Simulation summary

6H-BaFeO3 in P63/mmc, Si substituting for O (site 1 of 2), 1 in 18 by AM05 (remark: doubtful: it includes the strain energy of another functional's geometry) → substitution energy E_sub 2.81 eV
Zr₃S₂Te₄ in #156 by HSE06+D3(BJ) → density of states within about 0.4 eV of the Fermi energy 0.170 states/eV per atom, Voigt–Reuss–Hill shear modulus 29.24 GPa, Hill Young's modulus E_H 70.35 GPa, second-order elastic constant C11 101.6 GPa, second-order elastic constant C12 20.27 GPa, second-order elastic constant C13 14.85 GPa